SbB3N4 in Amm2 by MS1 => ΔE_f -0.31 eV/atom
Li8Pt in I4/mmm, (001) plane strained biaxially by -2.4% by r2SCAN (remark: doubtful) => unit-cell edge length a 8.459 Å
Pd3V in Pm-3m, (001) plane strained biaxially by +0.5% by r2SCAN (remark: doubtful: the run may have ended in a false, metastable or unconverged electronic or spin state) => DOS near E_F (about ±0.2 eV) 1.209 states/eV per atom, average Fermi velocity 2.294 10⁵ m/s, spin polarization ratio near the Fermi energy 79.13 %, ΔE vs. the undeformed cell 0.632 meV atom⁻¹, average in-plane stress (tensile positive) 1.500 GPa
Zr7C3N4 in R-3m by PET-MAD-S 1.6 (machine-learned potential) => elastic constant C44 167.1 GPa, Poisson's ratio (Hill) 0.220, polycrystalline P-wave velocity 7.748 km/s, polycrystalline transverse sound velocity 4.644 km/s, Debye temperature from elastic constants 657.6 K